Calculated properties

1. tetragonal Cs$_{2}$RbTl$_{2}$Br$_{7}$ (I4/mmm): r2SCAN+rVV10 mean Bader charge (Cs) 0.87 e, mean Bader charge (Rb) 0.90 e, mean Bader charge (Tl) 0.88 e, mean Bader charge (Br) -0.63 e
2. TiIrAu (C2/m): r2SCAN mean Bader charge (Ti) 1.57 e, mean Bader charge (Ir) -0.86 e, mean Bader charge (Au) -0.72 e
3. tetragonal Y$_{2}$RuAl$_{4}$Ge$_{2}$ (I4/mmm): r2SCAN mean Bader charge (Y) 1.57 e, mean Bader charge (Ru) -4.93 e, mean Bader charge (Al) 1.50 e, mean Bader charge (Ge) -2.12 e
4. orthorhombic Sr$_{5}$Al$_{2}$Sb$_{6}$ (Pnma): r2SCAN+rVV10 mean Bader charge (Sr) 1.41 e, mean Bader charge (Al) 1.65 e, mean Bader charge (Sb) -1.72 e
5. rhombohedral In$_{2}$BiTe (R$\bar{3}$m): r2SCAN+rVV10 mean Bader charge (In) 0.53 e, mean Bader charge (Bi) -0.38 e, mean Bader charge (Te) -0.68 e
6. orthorhombic Mg$_{5}$Rh$_{2}$Pt (Pbam): r2SCAN mean Bader charge (Mg) 1.54 e, mean Bader charge (Rh) -2.51 e, mean Bader charge (Pt) -2.67 e
7. C26H34Cl4NOPPd (P1): r2SCAN+rVV10 mean Bader charge (N) -1.22 e, mean Bader charge (H) 0.04 e, mean Bader charge (Pd) 0.53 e, mean Bader charge (C) 0.01 e, mean Bader charge (P) 1.66 e, mean Bader charge (O) -1.12 e
8. Sc4MgRh2Zn (R-3m): r2SCAN mean Bader charge (Sc) 1.46 e, mean Bader charge (Mg) 1.29 e, mean Bader charge (Rh) -3.00 e, mean Bader charge (Zn) -1.12 e
9. monoclinic Cu$_{3}$GeSe$_{3}$S (Cm): r2SCAN mean Bader charge (Cu) 0.49 e, mean Bader charge (Ge) 1.03 e, mean Bader charge (Se) -0.58 e, mean Bader charge (S) -0.78 e
10. hexagonal CaNi$_{6}$Ge$_{4}$ (P$\bar{6}$m2): r2SCAN mean Bader charge (Ca) 1.35 e, mean Bader charge (Ni) -0.15 e, mean Bader charge (Ge) -0.11 e
11. trigonal LiCeCu$_{2}$P$_{2}$ (P$\bar{3}$m1): r2SCAN mean Bader charge (Li) 0.86 e, mean Bader charge (Ce) 1.58 e, mean Bader charge (Cu) 0.05 e, mean Bader charge (P) -1.27 e
12. SrCu4P2 (R-3m): r2SCAN mean Bader charge (Sr) 1.39 e, mean Bader charge (Cu) 0.16 e, mean Bader charge (P) -1.02 e
13. W3As4 (C2/m): r2SCAN mean Bader charge (W) 0.79 e, mean Bader charge (As) -0.59 e
14. orthorhombic C2N4NaSc (Pbcn): r2SCAN mean Bader charge (Na) 0.88 e, mean Bader charge (Sc) 2.09 e, mean Bader charge (C) 1.79 e, mean Bader charge (N) -1.64 e
15. monoclinic La$_{3}$Ag$_{2}$In$_{2}$ (C2/m): r2SCAN mean Bader charge (La) 1.38 e, mean Bader charge (Ag) -0.83 e, mean Bader charge (In) -1.24 e
16. monoclinic Au$_{12}$In$_{5}$Si$_{2}$ (C2/m): r2SCAN mean Bader charge (Au) -0.48 e, mean Bader charge (In) 0.81 e, mean Bader charge (Si) 0.85 e
17. monoclinic CsKFe$_{2}$Cl$_{8}$ (C2/m): r2SCAN+U+rVV10 mean Bader charge (Cs) 0.90 e, mean Bader charge (K) 0.89 e, mean Bader charge (Fe) 1.62 e, mean Bader charge (Cl) -0.63 e
18. tetragonal Rh$_{3}$ZnAl$_{2}$ (P4/mmm): r2SCAN mean Bader charge (Rh) -1.55 e, mean Bader charge (Zn) 0.45 e, mean Bader charge (Al) 2.10 e
19. monoclinic NaNi$_{2}$(SeO$_{4}$)$_{2}$(OH)·H$_{2}$O (Cm): r2SCAN+U mean Bader charge (Na) 0.91 e, mean Bader charge (Ni) 1.40 e, mean Bader charge (H) 0.65 e, mean Bader charge (Se) 2.97 e, mean Bader charge (O) -1.16 e
20. orthorhombic Ca$_{3}$RhBi$_{2}$ (Pnma): r2SCAN+rVV10 mean Bader charge (Ca) 1.36 e, mean Bader charge (Rh) -1.22 e, mean Bader charge (Bi) -1.43 e
21. trigonal NiRh$_{2}$Pd$_{2}$ (P$\bar{3}$m1): r2SCAN mean Bader charge (Ni) 0.30 e, mean Bader charge (Rh) 0.02 e, mean Bader charge (Pd) -0.17 e
22. C20H20Cu5N6O14 (P-1): r2SCAN+rVV10 mean Bader charge (Cu) 1.21 e, mean Bader charge (C) 0.42 e, mean Bader charge (O) -1.22 e, mean Bader charge (N) -0.56 e, mean Bader charge (H) 0.29 e
23. PaZrCo2 (Amm2): r2SCAN mean Bader charge (Pa) 1.04 e, mean Bader charge (Zr) 1.42 e, mean Bader charge (Co) -1.23 e
24. monoclinic Mn$_{3}$O$_{5}$F (P2/m): r2SCAN+U mean Bader charge (Mn) 2.00 e, mean Bader charge (O) -1.05 e, mean Bader charge (F) -0.74 e